First-principles data

formula & case & theory & remark & result \\
\hline
SiH$_4$ on the 2×1 reconstructed Si(100) surface terminated by one F per dimer atom & associative (non-dissociative) adsorption at 0.85 nm⁻² & RPA+rSE@PBEsol//r2SCAN+rVV10 & not checked against measurements & E$_{ad}$ (negative values indicate attraction to the surface) -0.25 eV \\
Gd-doped layered hexagonal AlN (8.33% of cation sites, layers held flat) & epitaxially strained to the (0001) plane of the wurtzite phase at +3% biaxial strain, single Al$_{44}$Gd$_4$N$_{48}$ SQS & r2SCAN+rVV10 & not checked against measurements & energy difference from the wurtzite film, E − E$_{film}$(wurtzite) 225.9 meV per formula unit \\
amorphous HfF$_4$ (a-HfF$_4$) & reaction Hf(C2H5)* + F* + Zn(C2H5)2(g) → Hf(C2H5)2* + ZnF(C2H5)(g) at a top Hf atom (originally bonded to 6 F), surface area of 1.39 nm² per cell & r2SCAN+rVV10 & not checked against measurements; one site of one small amorphous model & reaction energy of the ligand's uptake 1.02 eV \\
hexagonal lanthanum sesquioxide & H in an interstitial position, μ$_{tot}$(q = 0) = 1 μB, μ$_{tot}$(q = -1) = 0 μB, q = 0 in a metastable atomic configuration & DD-r2SCAN & one charge is never the lowest (negative U); the host also self-traps holes; from an extrapolated curve; such barriers missed their lab check, and real ones can be far lower & classical hole capture barrier at charge -1 from the configuration coordinate diagram 0.26 eV \\
thiophene adsorbed on amorphous SiO2 with 2.1 OSiMe3 and 2.1 OH per nm² & associative (non-dissociative) adsorption at 0.69 nm⁻² & r2SCAN+rVV10 & one small patch, and a learned potential made the glass; the surface is metastable, as it has a lower form & Bader charge on the adsorbate (net, positive for electron loss) 0.01 e; E$_{vac}$(after adsorption) − E$_{vac}$(before adsorption) 0.07 eV \\
OH⁻ formation via the gas-phase ion-pair process Ca(OH) + e → OH⁻ + Ca⁺ + e & - & B2GP-PLYP-D3(BJ)//ωB97X-D3(BJ) & not checked against measurements & thermodynamic threshold (T = 0 K) 8.27 eV \\
Mo native oxide, modeled as a-MoO$_3$ with 4.1 OH/nm² & reaction BuPO3H2 → O2P(OH)Bu* + H* (by O-H scission; BuPO3H2 = butylphosphonic acid), 10 Pa gas pressure, 1.46 nm² cell & transition-state theory on HSE06-D3(BJ)//r2SCAN+rVV10 & r2SCAN+rVV10 missed its lab check on sticking probabilities; a higher saddle may lie on the way; no saddle was found; one patch of a glass that a learned potential made; the path is probably at a poor site; the product can fall back, so it assumes a further step that takes 1 s & log10 of the net rate per site in s⁻¹ at 150 °C, ignoring competing reactions -4.4; log10 of the net rate per site in s⁻¹ at 250 °C, ignoring competing reactions -4.1; log10 of the net rate per site in s⁻¹ at 350 °C, ignoring competing reactions -6.0; log10 of the net rate per site in s⁻¹ at 450 °C, ignoring competing reactions -7.5 \\
amorphous InGaZnO4 (cooled at 3 K/ps) & In atom (bonded to 6 O; 3.19 Å from the defect) at an O vacancy holding one H (charge -1; as H on metal; the missing O was bonded to 2 Ga and 1 Zn; nearest metals Zn at 1.4 Å, Ga at 1.4 Å, Ga at 2.0 Å, Zn at 3.4 Å and Zn at 3.7 Å) & r2SCAN meta-GGA & such values missed their lab check, which had only other elements; a learned potential made the glass; it may ionize in a larger cell; metals trap two of the electrons, and in HSE06 such forms are almost never as stable as charge +1 & QCC C_Q for In-115 -127 MHz; asymmetry parameter of the nuclear quadrupole interaction 0.49 \\